| Formula | Symmetry | System | Functional | Minimum energy cost of exchanging two atoms (MLIP) [eV] | ML-potential energy of the most stable other small-cell ordering relative to this one [meV per atom] |
|---|---|---|---|---|---|
| Zr3Nb6Ge2C7 | R-3m | pair: Nb Zr | a learned potential | -0.11 | -2 |
| BaCdIn2Pb | I4mm | pair: Cd In | a learned potential | 0.08 | 4 |
| intermetallic SrPd3In2 | No. 183 | pair: In Pd | a learned potential | 1.40 | 70 |
| cesium cadmium arsenide (Cs2Cd6As5) | No. 139 | pair: As Cd | a learned potential | 0.17 | 95 |
| intermetallic LaRu4Ir4Ga8 | No. 139 | pair: Ir Ru | a learned potential | -0.28 | -20 |
| intermetallic RbZn2Bi2 | No. 139 | pair: Bi Zn | a learned potential | 1.97 | 296 |
| intermetallic CaRhIr | No. 74 | pair: Ir Rh | a learned potential | 0.03 | 0.0 |